First-principles data

compound & case & functional & remark & ⁵⁷Fe principal HFCC (least of the three by magnitude) [MHz] & principal component of the ⁵⁷Fe hyperfine tensor (second largest in magnitude) [MHz] & ⁵⁷Fe hyperfine A-tensor principal value (largest in magnitude) [MHz] & core-electron contribution to the iron-57 contact hyperfine constant [MHz] \\
\hline
monoclinic gallia & $\mathrm{Zn_{Ga}}$-$\mathrm{Fe_{Ga}}$ associate, charge 0, spin 2, on the Ga site with 4 O at a mean 1.84 Å and the Ga site with 6 O at a mean 2.00 Å, about C1 symmetry, nucleus: Fe with 6 O at 1.75 to 2.13 Å, part of the defect and with the most spin & DFT-HSE06 & transition-metal guests' couplings missed their lab check; the orbital term is left out, and may be large & -12.8 & -17.1 & -26.1 & -31.0 \\
c-boron nitride & $\mathrm{Fe_{B}}$, charge 0, spin 5/2, about Td symmetry, nucleus: Fe with 4 N at 1.81 Å, part of the defect and with the most spin & DFT-HSE06 & transition-metal guests' couplings missed their lab check; the orbital term is left out, and may be large & -12.7 & -12.7 & -12.7 & -24.6 \\